First-principles data

| Compound | Space group | System | Theory | Surface energy [J/m²] |
|---|---|---|---|---|
| LaRu2GeP | I4mm | (100) surface, 8.3 Å film | r2SCAN meta-GGA | 1.74 |